1. MnScInSe3 [Cmcm]: r2SCAN+rVV10 avg. Bader charge (Mn) 1.00 e, avg. Bader charge (Sc) 1.78 e, avg. Bader charge (In) 0.67 e, avg. Bader charge (Se) -1.15 e
2. Sc2Cu5Al5 [Pmmm]: r²SCAN ε_2 at 0.5 eV excluding the intraband (Drude) term 38, ε_2 at 0.75 eV excluding the intraband (Drude) term 20, ε_2 at 1 eV excluding the intraband (Drude) term 19, ε_2 at 1.25 eV excluding the intraband (Drude) term 19, ε_2 at 1.5 eV excluding the intraband (Drude) term 20, ε_2 at 2 eV excluding the intraband (Drude) term 20